First-principles data

Crystal & Space group & Case & Theory & Remark & Result & lab value \\
\hline
Ga5AlAs5Sb & P3m1 & Ge dopant on an As site (site 1 of 5), doped with 5% germanium & DFT (PBEsol) & - & a 4.035 Å; cell length c 20.09 Å; average bond length at the dopant site (4 nearest neighbors) 2.424 Å; ΔV_atom/V_atom -0.270 % & - \\
Li4CoCuIn2 & R3m & Ni dopant on a Li site (next to 1 Co, 3 Cu and 4 Li), site fraction 1/16 & DFT (PBEsol) & - & a 4.324 Å; cell length c 21.36 Å; average bond length at the dopant site (8 nearest neighbors) 2.578 Å; ΔV_atom/V_atom -1.634 % & - \\
Zr3CN & R3c & S dopant on a N site, site fraction 1/6 & DFT (PBEsol) & - & a 5.708 Å; cell length c 15.94 Å; average bond length at the dopant site (6 nearest neighbors) 2.460 Å; ΔV_atom/V_atom 2.719 % & - \\
HfZr5N6 & C2/m & F dopant on a N site (next to 2 Hf and 4 Zr), doped with 8.33% fluorine & DFT (PBEsol) & - & a 16.71 Å; b-axis lattice constant 3.232 Å; cell length c 5.597 Å; average bond length at the dopant site (6 nearest neighbors) 2.420 Å; ΔV_atom/V_atom 1.280 % & - \\
GeBiSbTe4 & R3m & - & rev-vdW-DF2 & - & a 4.322 Å; cell length c 41.34 Å; volumetric mass density 6.808 g/cm^3; average nearest-neighbour interatomic distance 3.023 Å; average interlayer distance d 13.78 Å & - \\
MnFeC2O6 & R-3 & - & DFT (PBEsol) & not the ground state & a 4.713 Å; cell length c 15.19 Å & - \\
CdI2 & - & Ga substituting for Cd in a sheet, 1 in 12 & DFT (PBE) & - & a 4.321 Å; vertical distance between the top and bottom atoms 3.454 Å; average bond length at the dopant site (6 nearest neighbors) 3.022 Å; relative change in area per atom -0.264 % & - \\
TiSiO4 & Cmmm & F dopant on an O site (next to 1 Si and 2 Ti), doped with 12.5% fluorine & DFT (PBEsol) & - & a 6.447 Å; b-axis lattice constant 6.286 Å; cell length c 2.756 Å; average bond length at the dopant site (3 nearest neighbors) 2.051 Å; ΔV_atom/V_atom 2.212 % & - \\
Ti2NbVO8 & P1 & Co dopant on a Ti site (site 2 of 2), site fraction 1/6 & DFT-LDA & - & a 3.762 Å; b-axis lattice constant 6.399 Å; cell length c 6.414 Å; average bond length at the dopant site (6 nearest neighbors) 2.018 Å; ΔV_atom/V_atom -0.562 % & - \\
HfPtS2Se2 & Pm & - & r2SCAN+D3(BJ) & - & a 5.955 Å; b-axis lattice constant 3.653 Å; cell length c 6.013 Å & - \\
α-quartz SiO2 & - & - & DFT (PBE) & - & a 5.025 Å; cell length c 5.519 Å; volumetric mass density 2.480 g/cm^3; minimum nearest-neighbour distance 1.636 Å & a = 4.913, c = 5.405 Å (alpha quartz, 298 K, X-ray powder diffraction), density = 2.6 g/cm³ (α-quartz, single crystal) \\
YB6 & Pm-3m & Hf dopant on an Y site, site fraction 1/8 & DFT (PBE) & - & a 4.102 Å; average bond length at the dopant site (24 nearest neighbors) 3.083 Å; ΔV_atom/V_atom 0.294 % & - \\